crystal, system, functional, remark, Bader partial charge of C [e]
C on O's site in a stack of amorphous HfO2 between TiN(001) electrodes with 5.2 more O per nm², "in the electrode's outer plane at interface 1, at a site bonded to 1 Hf + 1 Ti, 8.6×10¹³ per cm²", HSE06 hybrid DFT, one site in one model; the defect moves or rebonds away from this site, -0.86